Simulation summary

r²SCAN+rVV10 predicts that a loss peak (mostly the symmetric C-H stretch of CH3 bonded to C) in the infrared difference spectrum (after less before, reacting groups only, field normal to the surface, 20 cm-1 line width) of the step O-H* + O-ZnEt* → (O)2Zn* + C2H6 (earlier: ZnEt2 binds at O-H and loses Et as C2H6) on a-InGaZnO4 terminated by OH at an areal density of 6.9 nm⁻² (simulation cell of 1.2 nm²) (remark: not checked against measurements; one small patch, and a learned potential made the glass; the product may have lower forms) has an IR int. loss (normalized per cell, height-matched single line) of 4.4 km/mol.

r²SCAN+rVV10 gives a loss peak (mostly the O-H stretch of weakly hydrogen-bonded OH bonded to Si) in the infrared difference spectrum (after less before, reacting groups only, field normal to the surface, 20 cm-1 line width) of the step O-SiMe3* + SiCl4 → O-SiCl3* + SiMe3Cl (earlier: SiMe3(NMe2) binds at O-H and loses NMe2 as HNMe2) on α-cristobalite SiO2(101) with 4.9 single silanols per nm² (1.6 nm² cell) (remark: not checked against measurements; the product may have lower forms) an IR int. loss (normalized per cell, height-matched single line) of 15 km/mol.

r²SCAN+rVV10 predicts that a loss peak (mostly the umbrella of CH3 bonded to Ge) in the infrared difference spectrum (after less before, reacting groups only, field normal to the surface, 20 cm-1 line width) of the step CH3* + H* → CH4(g) (at two bonded surface atoms (Ge-CH3 and Ge-H)) on otherwise H-passivated (110) surface of Si (simulation cell of 1.3 nm²) (remark: not checked against measurements; the product may have lower forms) has an IR int. loss (normalized per cell, height-matched single line) of 1.4 km/mol.

r²SCAN+rVV10 predicts that a loss peak (mostly the C-O stretch of CO bonded to W; the higher in wavenumber of 2 such) in the infrared difference spectrum (after less before, reacting groups only, field normal to the surface, 20 cm-1 line width) of the step W(CO)5* → W(CO)4* + CO* (earlier: W(CO)6 dissociates at its bond to CO) on pristine Ru(0001) (simulation cell of 1.0 nm²) (remark: not checked against measurements; the product may have lower forms) has an IR int. loss (normalized per cell, height-matched single line) of 290 km/mol.